Crystal & Space group & Case & Theory & Remark & top zone-centre optical mode [cm⁻¹] \\
\hline
dicopper tin trisulfide & Immm & - & SevenNet-l3i5 (machine-learned potential) & without LO-TO splitting & 273 \\
TiMn$_{2}$Ga & P4/mmm & - & PBEsol & doubtful; without LO-TO splitting & 297 \\
RuNiAl2 & P4/mmm & - & PBEsol & without LO-TO splitting & 387 \\
BeMg$_{2}$Te$_{2}$Se & Cm & - & PBEsol & without LO-TO splitting & 476 \\
Cu$_{5}$Al$_{4}$ & I4/mmm & - & MACE-MPA-0 (machine-learned potential) & without LO-TO splitting & 297 \\
C6H4BrNO & P21 & at 3 GPa & r2SCAN+D3(BJ) & without LO-TO splitting & 3258 \\
ordered GaTe$_{0.5}$S$_{0.5}$ & P4/mmm & at the lattice parameters of Al$_{2}$TeS & PBEsol & without LO-TO splitting & 202 \\
C28H22O2S4 & P21/c & at 0.5 GPa & r2SCAN+D3(BJ) & without LO-TO splitting & 3247 \\
CdAc$_{2}$O$_{4}$ & I4/mmm & - & N12 & without LO-TO splitting & 655 \\
Y$_{2}$Co$_{5}$Sb$_{2}$ & P4/mmm & - & LDA & without LO-TO splitting & 284 \\
YPt$_{5}$As & P4/mmm & - & PET-OMat-S (machine-learned potential) & without LO-TO splitting & 221 \\
Ag$_{2}$SnSTe$_{2}$ & P3m1 & - & HSE06 & without LO-TO splitting & 211 \\
CrNi$_{12}$Sn$_{3}$ & P4/mmm & - & SevenNet-l3i5 (machine-learned potential) & without LO-TO splitting & 278 \\
C15 ZrMo$_{2}$ & Fd-3m & - & LDA & without LO-TO splitting & 348 \\
Mn$_{2}$RuZnC & P4/mmm & - & PET-OMat-S (machine-learned potential) & not the ground state; without LO-TO splitting & 635 \\
ScB$_{4}$Sb$_{5}$ & I-4 & - & PET-MAD-S 1.6+D3(BJ) (machine-learned potential) & without LO-TO splitting & 540 \\